Simulation summary

La2Sn2O7 pyrochlore, Cd replacing Sn, 1 out of 8 by PBEsol+D3(BJ) => total spin magnetic moment of the cell 1.998 μB, highest spin moment of any atom 0.205 μB
Cu2MnZrS4 (Fmm2), Zn substituting for Cu, 1 in 8 by hybrid DFT (HSE06) (remark: doubtful) => total spin magnetic moment of the cell 0.000 μB, highest spin moment of any atom 4.323 μB
scheelite-type BaWO4, Pb replacing W, 12.5% Pb substitution by DFT (r2SCAN) => total spin magnetic moment of the cell 1.999 μB, highest spin moment of any atom 0.523 μB
trigonal WMo2VS8 (P3m1), Sb replacing S (site 4 of 8), 1 out of 24 by HSE06+D3(BJ) => total spin magnetic moment of the cell 3.875 μB, highest spin moment of any atom 1.250 μB
orthorhombic RbHS (Cmcm), neutral native H interstitial, supercell of 24 atoms by MS0 => total spin magnetic moment of the cell 1 μB, highest spin moment of any atom 0.485 μB
CdZn6S7 (R3m), neutral H interstitial, 42-atom cell by hybrid DFT (HSE06) (remark: doubtful) => total spin magnetic moment of the cell 0.500 μB, highest spin moment of any atom 0.124 μB
rhombohedral LiMgH3 (R-3), Co replacing Li, 1 out of 8 by PBEsol+SOC => total spin magnetic moment of the cell 1.999 μB, highest spin moment of any atom 1.578 μB, magnitude of the largest atomic orbital magnetic moment 0.089 μB
hexagonal perovskite Ba5Ta4O15, Y replacing Ba (site 1 of 3), 1 out of 5 by DFT (r2SCAN) (remark: doubtful) => total spin magnetic moment of the cell 0.250 μB, highest spin moment of any atom 0.056 μB
KBa2BiO (P4/mmm), neutral Bi vacancy, 40-atom cell by TASK (remark: doubtful: the moment doesn't fit the electron count, so bands are partly filled on this k-mesh) => total spin magnetic moment of the cell 0.743 μB, highest spin moment of any atom 0.018 μB
wurtzite ZnS (P63mc), Cr substituting for Zn, 25% Cr by SCAN => total spin magnetic moment of the cell 4 μB, highest spin moment of any atom 3.727 μB
cubic Mn2CoAl (F-43m), Au replacing Al, 25% Au substitution by r2SCAN+rVV10 (remark: doubtful: the run may have ended in a false, metastable or unconverged electronic or spin state) => total spin magnetic moment of the cell 32.02 μB, highest spin moment of any atom 3.572 μB
tetragonal MgSeO4 (I-4), As replacing O, 1 out of 16 by TPSS => total spin magnetic moment of the cell 1 μB, highest spin moment of any atom 0.406 μB